Compound & Space group & Case & Method & Remark & Formation energy [eV/atom] & lab value \\
\hline
hexagonal GaTe & - & - & PET-OMAD-S (machine-learned potential) & doubtful: it includes the strain energy of another functional's geometry & -0.3 & GaTe (C2/m): formation enthalpy -78 kJ/mol (298 K, calorimetry) \\
La3SeS2 & #71 & - & DFT-PBE & - & -2.1 & - \\
Li4Bi2NbSbO12 & #44 & - & DFT-r2SCAN & doubtful: it includes the strain energy of another functional's geometry & -1.6 & - \\
intermetallic Ni3Cu2Al5 & #123 & - & PET-OMat-S (machine-learned potential) & - & -0.5 & - \\
Ge4S2SeTe & #6 & - & rev-vdW-DF2 & - & -0.2 & - \\
BiVN2F2 & #65 & - & DFT (LDA) & doubtful: it includes the strain energy of another functional's geometry & -1.1 & - \\
intermetallic Y3Ni2PdAl3 & #174 & - & DFT (LDA) & - & -0.7 & - \\
gallium aluminum indium antimonide Ga3AlIn2Sb6 & #8 & - & MACE-MPA-0 (machine-learned potential) & - & 0.0 & - \\
ZrPtSe2Te2 & Pm & - & DFT-PBE & doubtful: it includes the strain energy of another functional's geometry & -0.7 & - \\
Nb3As3I2Br & Cm & - & DFT (LDA) & doubtful: it includes the strain energy of another functional's geometry & -0.4 & - \\
indium silver gold oxide In2AgAu5O4 & #6 & - & DFT-PBE & - & -0.1 & - \\
Ba2SrHfTi2O9 & Cmmm & - & DFT-r2SCAN & - & -3.5 & - \\
calcium nitride Ca2N & #166 & - & DFT-PBEsol & - & -0.9 & - \\
Ga2AlAsSb2 & #119 & - & PBE+D3(BJ) & doubtful: it includes the strain energy of another functional's geometry & 0.0 & - \\
indium manganese aluminum germanide InMn2AlGe2 & #99 & - & DFT-PBE & - & -0.1 & - \\
In4TeSeS2 & #8 & - & SevenNet-l3i5+D3(BJ) (machine-learned potential) & - & -0.5 & - \\
cadmium sulfide CdS & #194 & - & PET-OMAD-S+D3(BJ) (machine-learned potential) & - & -0.6 & CdS (α, wurtzite, P63mc): formation enthalpy -34.5 kcal/mol (298 K) \\
L12 MgAg3 & - & - & DFT (LDA) & doubtful: it includes the strain energy of another functional's geometry & -0.2 & - \\
Sn3S2Se4 & #8 & - & optB86b-vdW & doubtful: it includes the strain energy of another functional's geometry & -0.4 & - \\
MoSi3C4 & #156 & - & DFT-PBEsol & - & 0.0 & - \\
ordered Sn0.5Si0.5O2 & #65 & - & DFT-PBEsol & - & -2.1 & - \\
Cd2SiGeAs4 & I-4 & - & PET-MAD-S 1.6+D3(BJ) (machine-learned potential) & - & -0.2 & - \\
AlGa7P2As6 & #8 & - & PET-OMAD-S (machine-learned potential) & - & -0.3 & - \\
HfPtSe3Te & #6 & 2D sheet, layer count 1 & PET-MAD-S 1.6 (machine-learned potential) & doubtful: it includes the strain energy of another functional's geometry & -0.8 & - \\
Sr2CrO4Cl & #57 & - & DFT-r2SCAN & doubtful: it includes the strain energy of another functional's geometry & -2.8 & - \\
ordered MgAl0.25In0.75 & #166 & - & PET-MAD-S 1.6 (machine-learned potential) & - & -0.1 & - \\
Zn3CdTe2Se2 & #35 & - & DFT-r2SCAN & - & -0.7 & - \\
alpha-CsSnI3 & Pm-3m & - & WC & doubtful: it includes the strain energy of another functional's geometry & -1.1 & - \\
InSbSTe2 & #160 & - & MS2 & doubtful: it includes the strain energy of another functional's geometry & -0.2 & - \\
sodium tantalum niobium oxide Na2TaNbO6 & #5 & - & DFT-PBE & - & -2.5 & - \\
molybdenum iron phosphide MoFeP & #62 & - & PET-OMat-S (machine-learned potential) & - & -0.6 & - \\
Co6Ni2SiGe3 & #6 & - & DFT-PBEsol & - & -0.3 & - \\